r2SCAN+U shifted to the HSE06 gap predicts that K2WF7 in C2/c has a refractive index at long wavelengths of 1.51, an electronic permittivity of 2.27, a refractive index at 589 nm of 1.51, a birefringence at long wavelengths of 0.021, a birefringence at 589 nm of 0.058 and an onset of direct absorption at 1 per μm of 5.69 eV.